First-principles data

* NbSe2 (niobium diselenide) (space group P6_3/mmc), Sn dopant on a Nb site (site 2 of 2), 1 of 12 replaced: GFN1-xTB (tight binding) (remark: doubtful: it relaxed to a cell whose proportions differ from the given one's by over 8%) N(E) within ~0.4 eV of EF 1.010 states/eV per atom
* Ba2Cd (space group I4/mmm), (110) surface, 8.9 Å film: HISS (remark: doubtful: it includes the strain energy of another functional's geometry) surface energy 0.37 J/m²
* La3MnGaSe7 (space group P6_3), P dopant on a Se site (site 2 of 3), 1 of 28 replaced: HSE06 (remark: not the ground state) calculated widest gap in the density of states around EF 1.917 eV, calculated energy gap between occupied and unoccupied states 0.423 eV, total spin moment ms of the cell 19 μB, largest local magnetic moment (spin contribution) 4.460 μB
* V5S8 (space group C2/m), Ru substituting for V (site 1 of 3), 1 in 10: r2SCAN (remark: doubtful: it includes the strain energy of another functional's geometry) substitutional energy 1.55 eV
* HfZr5C5 (space group P-1), neutral Zr monovacancy (site 3 of 3), supercell size: 33 atoms, reference: pure elements: HSE06 (remark: doubtful: it includes the strain energy of another functional's geometry) defect formation enthalpy ΔHf 6.95 eV
* Mn3Fe4 (space group R3), Cu dopant on a Fe site (site 2 of 2), 1 of 20 replaced: r2SCAN (remark: doubtful) N(E) within ~0.4 eV of EF 0.754 states/eV per atom, near-EF spin polarization -40.67 %, total spin moment ms of the cell 82.15 μB, largest local magnetic moment (spin contribution) 3.749 μB
* In2PbF4, neutral Pb monovacancy in a sheet, 28 atoms per supercell: vdW-DF2 work function 5.37 eV
* Ga7N2P2As3 (space group P1), neutral P-on-N antisite (site 1 of 2), 28 atoms per supercell: DD-RSH-CAM calculated widest gap in the density of states around EF 1.305 eV, calculated energy gap between occupied and unoccupied states 1.305 eV
* Au4Al3 (space group I4/mmm): r2SCAN+SOC heat of formation -0.38 eV per atom
* CsKPdH4 (space group I-4m2), neutral H monovacancy, supercell size: 56 atoms, reference: pure elements: HSE06 defect formation enthalpy ΔHf 1.16 eV
* NiAs-type barium oxide, W dopant on a Ba site, 1 of 18 replaced: AM05 (remark: doubtful: the moment doesn't fit the electron count, so bands are partly filled on this k-mesh) total spin moment ms of the cell 2.413 μB, largest local magnetic moment (spin contribution) 1.356 μB
* Pt4NiAl2Co3 (space group Amm2): r2SCAN (remark: doubtful: the cell and its end members may not have kept one structure) ΔE_mix vs. Cmmm Pt4NiAl5 and Cmmm Pt4NiCo5 -44.28 meV atom⁻¹
* VOF2 (space group Cc), Fe substituting for V, 1 in 8: HSE06 (remark: doubtful) calculated widest gap in the density of states around EF 2.080 eV
* rock-salt GaN (space group Fm-3m), Hf substituting for Ga, 1 in 27: PET-OMat-S (machine-learned potential) substitutional energy -3.44 eV
* 3R-silver indium oxide, Fe dopant on an In site, x_Fe = 25%: PBEsol+DMFT maximum PM-phase persistent d-shell moment 4.745 μB, max. instantaneous d moment 4.770 μB
* Ga6Al4As5P3Sb2 (space group C2): PBEsol heat of formation -0.31 eV per atom
* SrMg3Cu (space group P2_1/m), neutral Sr monovacancy, 60 atoms per supercell: r2SCAN average outward displacement of the defect's nearest neighbors -0.045 Å, largest displacement of a host atom 0.320 Å
* RbGaPH (space group P3m1): r2SCAN calculated widest gap in the density of states around EF 2.098 eV, calculated energy gap between occupied and unoccupied states 2.098 eV
* In4Al5Ga3P6As6 (space group P1): PBEsol me* 0.13 m_0
* Ru2Al3 (space group I4/mmm), Ta dopant on a Ru site, 1 of 10 replaced: r2SCAN+SOC (remark: doubtful: it includes the strain energy of another functional's geometry) substitutional energy 1.90 eV
* NbPd2Al3 (space group P4/mmm), Hf dopant on a Nb site, 1 of 4 replaced: r2SCAN unit-cell parameter a 2.970 Å, lattice parameter c 10.31 Å, mean dopant–neighbour distance over the 12 closest atoms 2.934 Å, atomic volume change ΔΩ/Ω0 0.975 %
* (100) NbW surface (space group P4/nmm), 11.3 Å thick: PBEsol surface energy 2.95 J/m²
* Ta3In (space group Pm-3n), neutral Ta monovacancy, 32 atoms per supercell: r2SCAN+SOC N(E) within ~0.4 eV of EF 1.053 states/eV per atom
* Ta4ZnGaC2 (space group P-6m2), Sn substituting for Ga, 1 in 4: TM N(E) within ~0.4 eV of EF 0.384 states/eV per atom
* ordered MoS0.5SeTe0.5 (space group Cm), atomically thin sheet, 1 monolayer: r2SCAN+D3(BJ) (remark: doubtful) hole eff. mass (directional harmonic avg.) 0.701 m_0
* InGa2AlAs4 (space group Amm2), Be substituting for Al, 1 in 4: HSE06 (remark: doubtful: it includes the strain energy of another functional's geometry) substitutional energy 1.51 eV
* Cu2VS4, P dopant on a S site in a sheet, 1 of 16 replaced: vdW-DF-cx (remark: doubtful) work function 5.79 eV
* (001) CsGaSe2 surface (space group C2/c), 11.3 Å thick: HSE06 mean distance to the closest neighbouring atom 2.694 Å, geometric slab thickness excluding atomic radii 10.28 Å, minimum atomic pair distance r_min 2.230 Å
* FeSi2 (iron disilicide) (space group Cmce), S dopant on a Si site (site 2 of 2), 1 of 16 replaced: TASK (remark: doubtful) total spin moment ms of the cell 2 μB
* Ti2NbMo5 (space group I4/mmm): r2SCAN N(E) within ~0.4 eV of EF 0.988 states/eV per atom
* LiHAlPO5 (space group P-1), Ge dopant on a P site, 1 of 4 replaced: PBEsol calculated widest gap in the density of states around EF 5.170 eV, calculated energy gap between occupied and unoccupied states 0.000 eV
* (0001) Cu3Sn surface (space group P6_3/mmc), 6.4 Å thick: LDA work function 4.92 eV